{"compound": "Sc7P3", "space_group": "No. 186", "system": "Nb incorporated on the Sc sublattice (NbSc) (site 1 of 3), 1/28 substitution", "method": "PET-OMAD-S (machine-learned potential)", "substitution energy [eV]": -0.05}
{"compound": "In4NAs3", "space_group": "No. 115", "system": "neutral interstitial N (N_i), 32-atom supercell", "method": "DFT (PBEsol)", "calculated ε(lowest unoccupied) − ε(highest occupied) [eV]": 0.000}
{"compound": "Pt", "space_group": "No. 139", "system": "substitutional Rh impurity (RhPt), 1/32 substitution", "method": "DFT (r2SCAN)", "unit-cell edge length a [Å]": 3.375, "c-axis lattice parameter [Å]": 2.709, "mean dopant–neighbour distance over the 10 closest atoms [Å]": 2.721, "volume change per atom [%]": -0.286}
{"compound": "ScZrSi", "space_group": "No. 129", "method": "HSE03", "density of electronic states g(E) within roughly 0.4 eV on either side of the Fermi level [states/eV per atom]": 0.569}